[r²SCAN] Pb16Zr15MoO48 [P1]: ΔHf = -2.64 eV atom⁻¹
[r²SCAN] LaZrPt [P4/nmm]: shear modulus of elasticity = 25 GPa, Young's modulus = 70 GPa
[RPBE] Ta2NbC2 [C2/c], (10-1) surface plane: ΔE_H (RPBE) = -0.93 eV
[RPBE] Nd5AlSe4 [I4/m], (130) surface plane: ΔE_N (RPBE) = -0.72 eV
[the study of a defect (r2SCAN, against HSE06's band edges)] β-Ga2O3, sodium at an interstitial site: defect formation enthalpy at mid-gap EF under the growth conditions most favourable to the defect = 1.57 eV, ΔEf of the interstitial (EF at mid-gap, μ of the pure element) = 0.23 eV
[r²SCAN] Mo6Fe3NiN2 [P21], (100) surface plane (remark: on (100), with the saddle 1.04 eV below the gas): energy barrier for dissociating gaseous NH3 on the surface (r²SCAN) = 0.00 eV
[HSE] Ca7ZnHf12O32 [Cm]: calculated Eg (with SOC) = 5.61 eV
[r2SCAN+rVV10] Pb2Mn3O8 [C2/m]: magnetization M = 0.00 Bohr magnetons per atom